Calculated properties

Q: What does r2SCAN give for MgFeNi2C (P4/mmm) (-0.5% uniaxial strain along [100])?
A: The total magnetic moment per atom is 0.39 Bohr magnetons per atom.

Q: What does rVV10 give for WV3S6Te2 (P3m1)?
A: The total magnetic moment per atom is 0.21 Bohr magnetons per atom.